rev-vdW-DF2 predicts that the reaction Ru(tmm)* + O* → Ru(CH2C(CH)CH2)* + OH* on Ru(0001) (tmm: trimethylenemethane) has a C–H distance in the transition state, breaking bond of 1.52 Å, a d_TS(H-O), forming bond of 1.27 Å, a magnitude of the imaginary frequency at the transition state in the rigid-slab approximation of 1550 1/cm, a q_ads(TS), net Bader charge of -1.10 e and a zero-point energy contribution to the forward activation barrier of -0.08 eV.